Relaxed structures from a DFT study of Ga on Si's site at the Si core of the 30° Shockley partial in SiC (F-43m)

They can include metastable forms and reference structures, such as a clean host or a free molecule. Learned potentials proposed many of the starting structures, and made any amorphous part.

The defect in the dipole's cell (C288GaSi287, net moment 1 μB), relaxed in r2SCAN:
576
Lattice="16.4965 -15.1155 0.7512 15.6266 15.1155 -0.6638 0 0 12.3218" pbc="T T T"
C 9.608 7.229 -0.276
Si 20.339 5.349 -0.164
C 20.321 7.226 -0.171
Si 11.403 7.858 -0.191
Si 22.091 7.861 -0.227
C 11.423 9.748 -0.172
C 16.854 2.196 -0.052
Si 13.272 2.825 -0.091
Si 18.616 2.831 -0.076
C 13.223 4.709 -0.142
C 18.572 4.714 -0.121
Si 15.002 5.338 -0.121
C 14.987 7.223 -0.133
Si 16.765 7.851 -0.128
C 16.772 9.736 -0.105
Si 13.215 10.373 -0.11
Si 18.547 10.362 -0.124
C 18.57 12.247 -0.072
Si 11.667 0.301 0.041
Si 16.937 0.311 0.035
C 13.266 12.263 -0.041
Si 15.062 12.895 -0.021
C 9.974 -0.362 0.115
Si 9.988 -2.251 0.229
Si 20.631 -2.196 0.18
C 22.504 -5.35 0.313
C 24.206 -2.798 0.297
Si 8.252 -4.814 0.366
Si 24.295 -4.68 0.374
C 8.273 -2.994 0.36
C 6.463 -5.391 0.453
Si 4.705 -2.234 0.547
Ga 26.136 -2.194 0.637
C 4.735 -0.338 0.657
Si 3.047 0.318 0.743
C 31.682 -0.322 0.843
Si 29.926 0.314 0.893
C 3.236 2.21 0.912
C 26.333 -0.188 0.955
Si 5.058 2.82 0.973
Si 26.542 2.904 1.132
C 5.097 4.713 1.057
C 26.547 4.772 1.168
Si 6.904 5.32 1.188
Si 8.709 7.879 1.236
C 7.368 -0.502 1.258
C 8.785 2.145 1.317
C 24.755 2.359 1.274
C 10.525 4.701 1.327
Si 22.993 5.391 1.29
C 22.983 7.256 1.297
Si 10.565 2.81 1.384
Si 21.266 2.851 1.406
C 15.903 4.71 1.427
C 21.235 4.731 1.369
Si 12.313 5.334 1.38
Si 17.676 5.34 1.418
C 12.305 7.223 1.363
C 17.658 7.223 1.407
Si 14.091 7.852 1.404
Si 19.431 7.852 1.38
C 14.107 9.741 1.43
C 19.431 9.731 1.398
Si 15.891 10.369 1.446
C 23.137 -0.294 1.54
Si 24.764 0.545 1.451
C 14.181 2.194 1.473
C 19.516 2.205 1.47
Si 15.95 2.826 1.475
C 15.935 12.26 1.507
Si 17.719 12.894 1.495
C 12.525 -0.325 1.619
C 17.849 -0.318 1.588
Si 9 0.27 1.57
Si 14.28 0.31 1.584
Si 19.603 0.321 1.56
C 14.402 -12.9 1.69
Si 16.186 -12.272 1.67
C 16.231 -10.381 1.73
Si 18.018 -9.755 1.741
Si 16.219 -4.719 1.738
C 16.172 -2.833 1.689
Si 12.608 -2.209 1.706
Si 17.941 -2.204 1.686
Si 12.695 -9.731 1.778
C 12.69 -7.852 1.796
C 18.03 -7.864 1.764
Si 14.466 -7.229 1.765
Si 19.818 -7.24 1.799
C 14.445 -5.345 1.752
C 19.807 -5.347 1.781
Si 10.887 -4.732 1.815
Si 21.596 -4.714 1.825
C 10.854 -2.852 1.78
C 21.545 -2.818 1.771
Si 7.358 -2.303 1.84
Si 23.337 -2.183 1.779
C 23.415 -7.887 1.917
Si 9.135 -7.244 1.896
C 9.124 -5.378 1.909
C 25.219 -5.325 1.956
Si 5.575 -4.763 2.008
C 5.59 -2.892 2.036
Si 27.034 -4.716 2.115
Si 5.797 0.274 2.113
C 27.121 -2.86 2.264
Si 28.883 -2.228 2.273
C 2.189 -0.326 2.276
Si 0.441 0.314 2.325
C 29.023 -0.319 2.415
Si 27.3 0.356 2.486
C 5.989 2.153 2.504
C 27.388 2.249 2.652
Si 25.663 5.391 2.731
Si 7.816 2.745 2.779
Si 23.876 2.953 2.83
C 7.813 4.663 2.765
C 23.878 4.8 2.821
Si 9.606 5.322 2.839
C 9.608 7.228 2.805
C 13.22 4.705 2.938
Si 20.34 5.353 2.916
C 14.988 7.222 2.947
C 20.323 7.231 2.909
Si 11.406 7.851 2.892
Si 22.093 7.87 2.853
C 11.426 9.737 2.916
C 11.483 2.183 2.967
C 16.856 2.197 3.027
C 22.157 2.232 2.951
Si 13.265 2.819 2.991
Si 18.616 2.833 3.004
C 18.574 4.716 2.958
Si 15.001 5.336 2.959
Si 16.768 7.852 2.952
C 16.779 9.74 2.975
Si 13.218 10.37 2.974
Si 18.558 10.367 2.956
C 18.602 12.259 3.006
C 15.192 -0.321 3.129
C 20.495 -0.309 3.128
Si 11.584 0.303 3.133
Si 16.945 0.312 3.112
Si 22.223 0.348 3.058
C 13.278 12.264 3.052
Si 15.063 12.894 3.066
C 17.06 -12.904 3.199
Si 18.856 -12.275 3.211
C 13.51 -2.84 3.245
Si 15.27 -2.206 3.217
C 9.79 -0.343 3.216
Si 13.539 -12.256 3.252
C 13.57 -10.368 3.303
C 18.905 -10.384 3.282
Si 20.702 -9.763 3.337
Si 15.35 -9.745 3.28
C 15.355 -7.858 3.301
Si 11.802 -7.232 3.349
Si 17.136 -7.233 3.301
C 11.785 -5.356 3.341
C 17.119 -5.346 3.288
Si 13.551 -4.722 3.293
Si 18.9 -4.72 3.304
C 18.85 -2.831 3.253
Si 9.943 -2.218 3.313
Si 20.624 -2.198 3.268
C 10.031 -7.863 3.41
C 20.72 -7.866 3.353
Si 22.516 -7.24 3.428
C 22.519 -5.331 3.395
C 24.328 -2.757 3.406
C 6.455 -5.373 3.534
Si 8.217 -4.733 3.452
Si 24.319 -4.683 3.459
C 8.179 -2.817 3.451
Si 4.768 -2.243 3.623
Si 26.187 -2.208 3.716
C 4.947 -0.349 3.714
Si 3.146 0.303 3.805
C 31.654 -0.322 3.928
C 26.376 -0.306 4.006
Si 29.906 0.319 3.979
C 3.261 2.198 3.986
Si 5.073 2.81 4.046
Si 24.755 0.528 4.103
C 5.104 4.708 4.13
Si 26.547 2.913 4.218
C 24.777 2.338 4.345
C 26.547 4.776 4.252
Si 6.906 5.319 4.264
Si 8.71 7.873 4.317
C 8.751 2.126 4.416
C 10.518 4.691 4.41
C 21.232 4.732 4.449
Si 22.989 5.395 4.377
C 12.305 7.215 4.444
C 22.981 7.259 4.376
Si 10.552 2.796 4.471
Si 21.259 2.853 4.494
C 15.904 4.709 4.507
Si 12.312 5.326 4.462
Si 17.676 5.339 4.498
C 17.658 7.222 4.488
Si 14.092 7.848 4.484
Si 19.43 7.85 4.461
C 14.11 9.737 4.509
C 19.429 9.728 4.482
Si 15.895 10.368 4.525
C 23.188 -0.277 4.623
Si 14.283 0.308 4.645
Si 19.587 0.321 4.648
C 14.183 2.193 4.551
C 19.509 2.206 4.551
Si 15.952 2.825 4.554
C 15.943 12.258 4.583
Si 17.726 12.895 4.568
C 12.532 -0.328 4.667
C 17.838 -0.318 4.671
C 14.396 -12.899 4.773
Si 16.182 -12.27 4.751
C 16.229 -10.379 4.811
Si 18.016 -9.751 4.822
C 18.031 -7.86 4.845
Si 14.465 -7.229 4.847
C 14.444 -5.346 4.835
Si 16.218 -4.719 4.82
C 10.855 -2.857 4.835
C 16.169 -2.834 4.772
C 21.571 -2.81 4.845
Si 12.608 -2.212 4.773
Si 17.936 -2.204 4.769
Si 8.928 0.262 4.823
Si 12.695 -9.73 4.86
C 12.69 -7.852 4.88
Si 19.821 -7.236 4.88
C 19.813 -5.342 4.861
Si 10.887 -4.736 4.883
Si 21.604 -4.709 4.908
Si 23.365 -2.162 4.876
C 23.416 -7.886 4.996
Si 9.135 -7.247 4.958
C 9.124 -5.382 4.954
C 25.219 -5.331 5.041
Si 5.572 -4.768 5.101
C 5.578 -2.901 5.149
Si 7.336 -2.296 5.102
Si 27.027 -4.727 5.19
C 27.058 -2.825 5.283
Si 28.878 -2.215 5.345
C 2.201 -0.324 5.32
Si 0.449 0.315 5.38
Si 5.72 0.291 5.366
C 28.991 -0.314 5.505
Si 27.244 0.348 5.6
C 5.956 2.178 5.602
C 7.34 -0.489 5.681
C 27.374 2.237 5.73
C 7.807 4.672 5.847
Si 25.655 5.393 5.814
Si 7.797 2.76 5.87
Si 23.883 2.915 5.909
C 23.878 4.781 5.893
Si 9.605 5.322 5.921
C 9.609 7.228 5.886
Si 22.09 7.862 5.934
C 11.5 2.184 6.045
C 22.154 2.227 6.024
C 13.225 4.705 6.018
C 18.572 4.714 6.04
Si 15.004 5.336 6.04
Si 20.337 5.349 5.998
C 14.989 7.221 6.028
C 20.321 7.226 5.99
Si 16.767 7.85 6.033
Si 11.406 7.851 5.968
C 11.426 9.747 5.986
Si 13.222 10.369 6.049
Si 18.55 10.362 6.037
Si 22.242 0.345 6.129
C 16.853 2.196 6.109
Si 13.273 2.823 6.07
Si 18.614 2.831 6.087
C 16.775 9.735 6.056
C 18.574 12.246 6.088
C 13.271 12.262 6.118
Si 15.07 12.895 6.139
C 15.174 -0.32 6.212
C 20.497 -0.305 6.191
Si 11.667 0.3 6.202
Si 16.934 0.311 6.195
C 17.063 -12.904 6.274
Si 13.531 -12.263 6.334
Si 18.861 -12.276 6.286
C 13.498 -2.836 6.326
C 18.854 -2.831 6.328
Si 15.262 -2.205 6.298
Si 20.63 -2.193 6.344
C 9.974 -0.363 6.276
C 13.566 -10.374 6.384
C 18.906 -10.385 6.357
Si 20.704 -9.768 6.414
Si 15.347 -9.748 6.361
C 15.354 -7.86 6.382
C 20.721 -7.869 6.433
Si 11.797 -7.229 6.431
Si 17.136 -7.234 6.382
C 11.775 -5.35 6.422
C 17.12 -5.346 6.368
Si 13.545 -4.719 6.374
Si 18.902 -4.719 6.384
Si 9.988 -2.251 6.39
C 10.021 -7.85 6.491
Si 22.516 -7.243 6.509
C 22.519 -5.334 6.477
Si 8.252 -4.814 6.527
Si 24.317 -4.686 6.546
C 8.273 -2.994 6.521
C 24.319 -2.762 6.493
C 6.463 -5.391 6.614
Si 4.708 -2.234 6.708
Si 26.152 -2.179 6.808
C 4.735 -0.337 6.818
Si 3.048 0.318 6.903
C 31.677 -0.322 6.999
C 26.296 -0.282 7.105
Si 29.922 0.317 7.053
C 3.237 2.21 7.073
Si 5.058 2.82 7.134
C 5.098 4.713 7.218
Si 26.523 2.899 7.3
C 26.543 4.769 7.33
Si 6.904 5.319 7.349
C 7.368 -0.502 7.42
C 24.75 2.348 7.422
Si 8.709 7.871 7.4
C 8.785 2.145 7.477
Si 10.565 2.809 7.545
C 10.525 4.7 7.488
C 21.234 4.729 7.53
Si 12.315 5.331 7.54
Si 22.992 5.391 7.453
C 12.307 7.218 7.52
C 22.983 7.256 7.457
Si 19.431 7.851 7.541
C 14.181 2.193 7.635
C 19.514 2.205 7.632
Si 15.951 2.825 7.637
Si 21.266 2.848 7.572
C 15.904 4.709 7.589
Si 17.676 5.34 7.58
C 17.658 7.222 7.569
Si 14.093 7.849 7.563
C 14.11 9.739 7.587
C 19.431 9.731 7.56
Si 15.894 10.368 7.605
C 17.843 -0.319 7.748
C 23.087 -0.311 7.664
Si 9.001 0.27 7.731
Si 14.28 0.309 7.746
Si 19.596 0.319 7.721
C 15.941 12.259 7.664
Si 17.723 12.893 7.654
Si 16.185 -12.273 7.83
C 16.169 -2.834 7.848
Si 17.937 -2.205 7.845
C 12.525 -0.325 7.781
Si 24.726 0.528 7.754
C 14.399 -12.902 7.85
C 16.23 -10.382 7.89
Si 18.017 -9.755 7.902
Si 12.69 -9.735 7.94
C 18.03 -7.865 7.925
Si 14.464 -7.231 7.926
C 14.444 -5.347 7.913
C 19.808 -5.348 7.941
Si 16.217 -4.72 7.899
C 10.854 -2.852 7.941
C 21.553 -2.824 7.924
Si 12.608 -2.209 7.867
C 12.689 -7.855 7.957
Si 19.819 -7.24 7.96
Si 10.886 -4.733 7.977
Si 21.597 -4.715 7.99
Si 7.359 -2.303 8.001
Si 23.336 -2.167 7.952
C 23.415 -7.887 8.078
Si 9.134 -7.244 8.058
C 9.123 -5.378 8.07
C 25.22 -5.332 8.121
Si 5.575 -4.763 8.169
C 5.591 -2.892 8.198
Si 27.029 -4.729 8.266
C 27.065 -2.833 8.328
Si 5.797 0.274 8.274
Si 28.885 -2.221 8.419
C 2.189 -0.326 8.435
Si 0.44 0.314 8.484
C 29.027 -0.322 8.571
Si 27.296 0.324 8.665
C 5.988 2.153 8.665
C 27.377 2.227 8.804
Si 7.816 2.744 8.94
C 7.812 4.662 8.926
Si 25.66 5.39 8.893
Si 23.889 2.948 8.994
C 23.876 4.8 8.98
Si 9.606 5.32 9.001
C 9.608 7.224 8.966
Si 11.406 7.848 9.045
Si 22.093 7.869 9.014
C 11.483 2.183 9.128
C 22.163 2.224 9.109
C 13.22 4.705 9.1
C 18.574 4.715 9.12
Si 15.001 5.336 9.121
Si 20.341 5.351 9.078
C 14.988 7.223 9.108
C 20.323 7.231 9.07
Si 16.767 7.852 9.113
C 11.427 9.732 9.057
C 16.778 9.74 9.136
Si 13.218 10.369 9.128
Si 18.558 10.367 9.118
Si 22.223 0.33 9.216
C 16.857 2.197 9.189
Si 13.265 2.819 9.153
Si 18.617 2.832 9.166
C 13.278 12.262 9.194
C 18.602 12.259 9.167
Si 15.063 12.894 9.218
C 15.193 -0.321 9.292
C 20.485 -0.312 9.286
Si 11.584 0.303 9.295
Si 16.946 0.311 9.275
C 17.059 -12.904 9.359
Si 13.53 -12.265 9.412
Si 18.856 -12.276 9.371
C 18.904 -10.385 9.443
Si 15.346 -9.749 9.441
C 17.116 -5.348 9.447
C 13.51 -2.84 9.406
C 18.845 -2.834 9.407
Si 15.27 -2.206 9.378
Si 20.619 -2.201 9.424
C 9.791 -0.343 9.377
C 13.566 -10.375 9.463
Si 20.701 -9.764 9.498
C 15.352 -7.861 9.462
C 20.719 -7.867 9.514
Si 11.802 -7.233 9.51
Si 17.134 -7.235 9.462
C 11.784 -5.356 9.501
Si 13.551 -4.722 9.454
Si 18.897 -4.722 9.463
Si 9.943 -2.218 9.475
C 10.03 -7.863 9.57
Si 22.516 -7.24 9.591
C 22.519 -5.332 9.556
Si 8.217 -4.733 9.614
Si 24.319 -4.679 9.626
C 8.179 -2.817 9.613
C 24.327 -2.75 9.566
C 6.455 -5.373 9.695
Si 4.767 -2.243 9.784
Si 26.194 -2.2 9.884
C 4.947 -0.35 9.874
Si 3.145 0.302 9.966
C 31.656 -0.324 10.086
Si 29.908 0.315 10.145
Si 24.777 0.52 10.133
C 3.26 2.197 10.147
C 26.42 -0.318 10.207
Si 5.072 2.809 10.207
C 5.103 4.707 10.29
Si 26.542 2.908 10.381
C 26.549 4.776 10.41
Si 6.906 5.318 10.425
C 24.783 2.341 10.512
Si 22.992 5.394 10.536
C 22.982 7.258 10.538
Si 8.708 7.875 10.479
C 8.75 2.126 10.577
Si 10.551 2.796 10.632
C 10.517 4.692 10.571
C 21.234 4.731 10.61
Si 12.31 5.33 10.623
C 12.302 7.22 10.603
C 17.657 7.222 10.649
Si 14.09 7.851 10.645
Si 19.43 7.85 10.622
C 19.428 9.728 10.644
C 14.183 2.194 10.713
C 19.514 2.205 10.713
Si 15.952 2.825 10.716
Si 21.266 2.85 10.65
C 15.904 4.71 10.669
Si 17.676 5.34 10.659
C 14.106 9.74 10.669
Si 15.891 10.369 10.685
C 15.937 12.259 10.742
Si 17.722 12.895 10.728
C 12.533 -0.328 10.829
C 17.843 -0.319 10.836
C 23.197 -0.278 10.774
Si 14.284 0.309 10.807
Si 19.595 0.32 10.81
C 14.396 -12.902 10.931
Si 16.181 -12.271 10.911
C 16.17 -2.834 10.933
Si 12.609 -2.212 10.934
Si 17.938 -2.205 10.928
C 16.228 -10.38 10.971
Si 18.015 -9.753 10.983
Si 12.695 -9.731 11.021
C 12.691 -7.852 11.04
C 18.029 -7.863 11.005
Si 14.465 -7.229 11.008
Si 19.818 -7.238 11.041
C 14.444 -5.345 10.996
C 19.807 -5.346 11.02
Si 10.888 -4.736 11.043
Si 16.218 -4.719 10.981
C 10.855 -2.857 10.996
C 21.549 -2.814 10.991
Si 23.342 -2.166 11.035
Si 8.928 0.262 10.984
Si 9.135 -7.246 11.119
C 9.125 -5.381 11.115
Si 21.596 -4.711 11.068
C 23.414 -7.889 11.156
C 25.218 -5.333 11.2
Si 5.572 -4.768 11.262
Si 27.034 -4.73 11.337
C 5.577 -2.901 11.31
C 27.113 -2.878 11.347
Si 7.336 -2.296 11.263
Si 28.87 -2.225 11.494
C 2.201 -0.324 11.481
Si 0.448 0.313 11.542
Si 5.719 0.291 11.527
C 29.01 -0.319 11.673
C 7.34 -0.489 11.843
Si 27.266 0.347 11.76
C 5.955 2.177 11.763
C 27.389 2.246 11.883
Si 7.797 2.76 12.031
C 7.807 4.672 12.008
Si 25.659 5.394 11.972
Si 23.894 2.918 12.056
C 23.882 4.783 12.056
Si 9.604 5.324 12.082
C 11.5 2.185 12.206
C 22.164 2.231 12.187
Si 22.267 0.352 12.276
C 17.062 -12.905 12.434
Si 18.859 -12.278 12.446
C 15.176 -0.32 12.374
C 20.518 -0.305 12.361
Si 13.535 -12.259 12.493
C 13.571 -10.37 12.545
C 18.905 -10.387 12.518
Si 15.349 -9.746 12.522
C 15.355 -7.859 12.543
Si 17.136 -7.234 12.542
C 17.12 -5.346 12.529
Si 13.546 -4.719 12.535
Si 18.901 -4.72 12.544
C 13.5 -2.835 12.488
C 18.854 -2.83 12.49
Si 15.264 -2.205 12.459
Si 20.701 -9.77 12.575
C 20.716 -7.875 12.593
Si 11.798 -7.228 12.591
C 11.776 -5.349 12.583
C 10.023 -7.849 12.651
Si 22.509 -7.248 12.669
